r²SCAN predicts that a Ga atom (bonded to 4 O; 2.44 Å from the defect) at an O vacancy holding two H (charge 0; as two H on metals; the missing O was bonded to 3 Ga; nearest metals Ga at 1.6 Å, Ga at 2.1 Å, Ga at 2.8 Å, Ga at 2.9 Å and Zn at 3.3 Å) in a-InGaZnO4 (cooling rate 3 K/ps) (remark: such values missed their lab check; a learned potential made the glass; includes a lasting rearrangement of the glass) has a ⁷¹Ga quadrupolar coupling constant C_Q of 23.5 MHz and a η (EFG) of 0.74.